{"formula": "rocksalt-structured MgO/BeO superlattice with (110) interfaces", "case": "P21 phase, 1/1 stacking of cation planes, no applied stress", "xc": "PBEsol", "remark": "not checked against measurements; the rock-salt cell is probably only metastable", "min. optical phonon freq. at Γ (8 atoms/cell, no NAC) [cm-1]": 227, "maximum optical phonon frequency at Γ (8-atom cell, LO–TO splitting neglected) [cm-1]": 918}
{"formula": "the gas-phase reaction CrI2 → CrI + I", "xc": "a collision-limit estimate on ωB97M-V//PBE0-D3(BJ)", "remark": "not checked against measurements", "log10 of the upper limit to the high-pressure-limit rate constant (s⁻¹) at 200 °C": -8.8, "log10 of the upper limit to the high-pressure-limit rate constant (s⁻¹) at 300 °C": -4.6, "log10 of the upper limit to the high-pressure-limit rate constant (s⁻¹) at 400 °C": -1.6}
{"formula": "interstitial H in amorphous In-Ga-Zn oxide (In:Ga:Zn = 2:2:1)", "case": "168-atom sample no. 5", "xc": "r2SCAN + transition-state theory", "remark": "a learned potential made the glass; the activation energy is too high, to judge by measurements", "diffusion activation energy of the defect (charge state +1, 100–400 °C) [eV]": 1.07, "log10 of the pre-exponential factor of the diffusion coefficient in cm²/s, q = +1, from 100 to 400 °C": -1.5}
{"formula": "gaseous NH2", "case": "name: amino radical", "xc": "B2GP-PLYP-D3(BJ)//ωB97X-D3(BJ)", "remark": "not checked against measurements", "vertical ionization energy [eV]": 12.01, "EA_v [eV]": 0.63, "adiabatic electron affinity [eV]": 0.65, "vertical photodetachment energy of the anion [eV]": 0.64}
{"formula": "isolated slab with 8 metal-atom layers built from bulk P21/c Hf₀.₅Zr₀.₅O₂ in the (110) orientation", "case": "alternating Hf and Zr planes, 2 O per surface per 38 Å² cell replaced by 2 F each", "xc": "one-shot HSE06 on r2SCAN+rVV10 orbitals and geometries", "remark": "not checked against measurements; the k-mesh can miss a band edge", "electron affinity Eea of the termination with the higher vacuum energy, using the bulk conduction band edge [eV]": 5.00, "electron affinity χ of the lower-E_vac face, referenced to the bulk conduction band minimum [eV]": 4.93}
{"formula": "gas-phase reaction SiMe2F2 → SiMe2F + F", "xc": "a collision-limit estimate on r2SCAN-D4//PBE0-D3(BJ)", "remark": "not checked against measurements", "log10 of the upper limit to the high-pressure-limit rate constant (s⁻¹) at 200 °C": -55.6, "log10 of the upper limit to the high-pressure-limit rate constant (s⁻¹) at 300 °C": -42.8, "log10 of the upper limit to the high-pressure-limit rate constant (s⁻¹) at 400 °C": -33.8}
{"formula": "4H-carborundum", "case": "Al incorporated on the C sublattice, polytype 4H, site C_h, q = -1, N_def = 1E20 cm^-3, carrier scattering excluded", "xc": "r2SCAN + T-matrix and Boltzmann transport", "remark": "this method missed its lab check on dopants that give free carriers; the defect's scattering is probably a little low", "average inverse relaxation time for phonon-defect scattering at 2 THz (force-constant change ΔK only) [ns⁻¹]": 0.27, "average inverse relaxation time for phonon-defect scattering at 3 THz (force-constant change ΔK only) [ns⁻¹]": 1.4, "average inverse relaxation time for phonon-defect scattering at 4 THz (force-constant change ΔK only) [ns⁻¹]": 5.1, "average inverse relaxation time for phonon-defect scattering at 6 THz (force-constant change ΔK only) [ns⁻¹]": 70, "average inverse relaxation time for phonon-defect scattering at 8 THz (force-constant change ΔK only) [ns⁻¹]": 210, "average inverse relaxation time for phonon-defect scattering at 12 THz (force-constant change ΔK only) [ns⁻¹]": 130}
{"formula": "bare NiSi(010), in the setting Pnma, whose b is the shortest axis versus amorphous SiO2 with 4.1 OH per nm²", "case": "initial uptake of tricarbonyl(trimethylenemethane)ruthenium with no inhibitor, p_precursor = 10 Pa", "xc": "transition-state theory on optB88-vdW//r2SCAN+rVV10 (no better than guessing on published processes)", "remark": "r2SCAN+rVV10 missed its lab check on sticking probabilities; first steps on ideal surfaces, not a film's selectivity; one patch of a glass that a learned potential made; the reference surface relaxed to a lower form; the slab has a lower form; this approach missed its lab check on selectivity; uptake on NiSi(010) may be too high", "log10(rate on NiSi(010) / rate on SiO₂) at 150 °C": 4.6}
{"formula": "Cd atom adsorbed on divacancy-defective free-standing graphene", "xc": "rev-vdW-DF2 on r2SCAN+rVV10 geometries", "remark": "not checked against measurements", "trans-sheet penetration energy barrier measured from the deepest adsorption or binding site [eV]": 1.69}
{"formula": "reaction SiHN(C(CH3)(NCH3))(CH3)* → SiN(C(CH3)(NCH3))(CH3)* + H* on Sc/Si-terminated ScSi(010) (axes c < a < b)", "xc": "rev-vdW-DF2", "remark": "this method missed its lab check; the program warned about an electronic state", "activation energy from the adsorbed reactant [eV]": 0.44}
{"formula": "SiO₂ (amorphous, 4.1 surface OH per nm²)", "case": "C atom (in a molecule with no bond to the surface; bonded to 3 H and C; 2.9 Å above the adsorbate-free surface's top heavy atom) of intact adsorbed (3-aminopropyl)triethoxysilane, coverage 0.69 × 10¹⁴ cm⁻²", "xc": "HSE06 ΔSCF on r2SCAN+rVV10 geometries", "remark": "its lab check passed, but had no case like this; one small patch, and a learned potential made the glass; the surface is metastable, as it has a lower form", "C 1s core ionization energy (relative to the vacuum level of the surface with no adsorbate, calibrated using one experimental peak) [eV]": 291.21}
{"formula": "β-trisilicon tetranitride", "case": "Mg incorporated on the Si sublattice adjacent to O incorporated on the N sublattice, charge 0, spin 1/2, on the N site with 3 Si at a mean 1.74 Å, about C1 symmetry, nucleus: N with 2 Si at 1.74 Å and 1 Mg at 2.00 Å, with the most spin", "xc": "HSE06", "nitrogen-14 hyperfine interaction tensor eigenvalue closest to zero [MHz]": -12.2, "principal component of A(¹⁴N) with the second-largest magnitude [MHz]": -12.3, "largest-magnitude principal value of the ¹⁴N hyperfine tensor [MHz]": 95.2, "part of the ¹⁴N hyperfine constant a_iso due to core-electron spin polarization [MHz]": -35.3}
{"formula": "wurtzite AlN with Sc on 25% of the cation sites", "case": "(0001) film at -3% biaxial strain, one quasi-random Al36Sc12N48 cell, uniform polarization reversal through the layered hexagonal structure", "xc": "LDA", "remark": "the same calculation in r2SCAN+rVV10 missed its lab check; real films switch at far lower fields", "Ec (intrinsic, max. path slope, forward) [MV/cm]": 38.8, "intrinsic coercive field from the maximum slope of the switching path, backward [MV/cm]": 38.7}
{"formula": "iridium", "sg": "Fm3̄m, #225", "case": "biaxial tension, εxx = εyy, σzz = 0, z ⊥ (111)", "xc": "r2SCAN", "remark": "past the first instability in r2SCAN", "stiffness of the softest long-wavelength acoustic mode at 8% biaxial strain [GPa]": 78.4, "stiffness of the softest long-wavelength acoustic mode at 12% biaxial strain [GPa]": 17.2}
{"formula": "interstitial hydrogen in amorphous indium zinc oxide (In:Zn = 1:2)", "case": "charge +1 (hydroxyl), O–In bond lengths 2.15 and 2.16 Å, H to next O 1.61 Å", "xc": "r2SCAN", "remark": "a learned potential made the glass; this method's wavenumbers just missed their lab check", "harmonic wavenumber of the O–H stretching mode [cm-1]": 2888, "O–H bond length [angstrom]": 1.005, "net Bader charge of H [e]": 0.61}
{"formula": "AlH(CH₂CHCH₂)* dissociation to Al(CH₂CHCH₂)* + H* on the CoAl(110) surface exposing both Al and Co", "xc": "harmonic transition-state theory on optB88-vdW//rev-vdW-DF2", "remark": "the same calculation in rev-vdW-DF2 missed its lab check on barriers", "log₁₀ of the forward rate constant kf (s⁻¹) at 200 °C": 12.8, "log₁₀ of the forward rate constant kf (s⁻¹) at 300 °C": 12.9, "log₁₀ of the forward rate constant kf (s⁻¹) at 400 °C": 13.0, "base-10 logarithm of the per-site reverse rate constant in s⁻¹ at 300 °C and unit coverages": 8.7}